crystal  space group  method  result
tetragonal Ra₂CdGe₂O₇  P4̄2₁m  r2SCAN  average QTAIM atomic volume of Ra 29.2 Å³; average QTAIM atomic volume of Cd 18.4 Å³; average QTAIM atomic volume of Ge 8.6 Å³; average QTAIM atomic volume of O 17.3 Å³
monoclinic LaAlSe₃  C2/m  r²SCAN+rVV10  average QTAIM atomic volume of La 22.4 Å³; average QTAIM atomic volume of Al 6.2 Å³; average QTAIM atomic volume of Se 34.1 Å³
MgAu3Zn4  Immm  r2SCAN  average QTAIM atomic volume of Mg 5.5 Å³; average QTAIM atomic volume of Au 22.9 Å³; average QTAIM atomic volume of Zn 13.0 Å³
trigonal Ti₃NbAu₂C₂  P3m1  r2SCAN  average QTAIM atomic volume of Ti 9.3 Å³; average QTAIM atomic volume of Nb 13.2 Å³; average QTAIM atomic volume of Au 23.3 Å³; average QTAIM atomic volume of C 12.6 Å³